Simulation summary

Within DFT (r2SCAN), L12 ZrAl₃ in Pm-3m is found to have a net magnetic moment μ of 0.00 Bohr magnetons per atom. Within r²SCAN+rVV10, NaSbP₂S₆ in P2₁ is found to have a net magnetic moment μ of 0.00 Bohr magnetons per atom. BaAuSn in Imm2 was studied in DFT (r2SCAN), where its net magnetic moment μ equals 0.00 Bohr magnetons per atom. Within DFT (r2SCAN), La₂CuGa in Amm2 is found to have a net magnetic moment μ of 0.00 Bohr magnetons per atom.